First-principles data

r²SCAN run on AgAsKRb (No. 11) finished: formation energy = -0.5 eV per atom
PBEsol+SOC run on LaCoSn (P4/nmm) finished: magnetic moment = 0.2 μB per atom
r²SCAN run on Ta5W3N6 (C2/m) finished: volume = 11 Å³ per atom
TM run on Ge4SeTe3 (No. 26) finished: calculated band gap = 0.4 eV
GGA-PBEsol run on BaO3Pd (No. 186) finished: electron effective mass = 1.50 electron masses
r²SCAN run on MnFe2PdPt2 (P4mm), on the lattice of MnFe2PdNi2 finished: transverse speed of sound in a polycrystal = 2.958 km/s, elastic Debye temperature = 426.4 K
r²SCAN run on Au2GeHgS4 (No. 121) finished: volume = 23 Å³ per atom
r²SCAN run on Ir3Ti4 (No. 148) finished: density of states within about 0.4 eV of the Fermi level = 0.966 states/eV per atom
r²SCAN run on Cu4MgMnZn2 (No. 123) finished: density of states within about 0.4 eV of the Fermi level = 0.302 states/eV per atom, largest spin moment on one atom = 3.937 μB
HSE06+D3 run on monoclinic benzene (C6H6) (No. 14) (remark: doubtful: two programs disagree under rVV10) finished: lattice constant a = 5.639 Å, lattice constant b = 5.563 Å, lattice constant c = 7.859 Å
GGA-PBEsol run on GaInO6W (No. 163) finished: electron effective mass = 1.27 electron masses
HSE run on Ba5Bi2OS (No. 123) finished: formation energy = -1.7 eV per atom